compound; symmetry; system; method; remark; result
CoAuCu4Sn6; P-3m1; (10-10) surface, 7.1 Å film; DFT (r2SCAN); -; computed Eg 0.00 eV
RbCl3; P-1; (100) surface, 16.5 Å film; DFT (LDA); -; E_vac − E_CBM 4.82 eV
VTe4; P4/mcc; (100) surface, 6.4 Å film; DFT-PBEsol; -; WF 4.59 eV
SrRhPF; P4/nmm; indium atom occupying a rhodium lattice site (InRh), 1 in 8; vdW-DF3-opt1; -; D(E) averaged from about 0.4 eV below to about 0.4 eV above EF 0.376 states/eV per atom
NbMoWSe6; Cm; -; vdW-DF2; -; D(E) averaged from about 0.4 eV below to about 0.4 eV above EF 0.413 states/eV per atom
Hg6SSe5; C2; -; HSE06+D3(BJ); -; "computed widest DOS gap near the Fermi level EF 1.599 eV; computed highest occupied to lowest unoccupied eigenvalue gap 1.599 eV"
Ta2Te8ICl; P1; -; rev-vdW-DF2; -; "density ρ 6.945 g cm⁻³; average nearest-neighbour interatomic distance 2.881 Å; a-axis length 6.697 Å; lattice parameter b 7.989 Å; c 8.010 Å; average bond length from I to its 2 closest atoms 3.127 Å"
In4Al2N5As; Cm; neutral vacancy on the aluminum sublattice (VAl) (4-fold site), 36-atom cell; r2SCAN+rVV10; -; D(E) averaged from about 0.4 eV below to about 0.4 eV above EF 0.159 states/eV per atom
SrCuO2; -; (100)-oriented film, about 9 Å thick, with Zn for the outermost Cu; DFT-PBEsol; -; net spin moment 0.02 μB/atom
CaZnP; C2/m; -; PBEsol+D3(BJ); doubtful: it includes the strain energy of another functional's geometry; formation energy from the elements -0.78 eV atom⁻¹
Ga2TeS; -; cadmium atom occupying a gallium lattice site (CdGa) (next to 1 Ga and 3 Te) in a sheet, 1 in 18; MS-PBEl; doubtful: it includes the strain energy of another functional's geometry; substitution energy 0.82 eV
nickel disilicide; Fm-3m; -; hybrid DFT (HSE06); -; D(E) averaged from about 0.4 eV below to about 0.4 eV above EF 0.249 states/eV per atom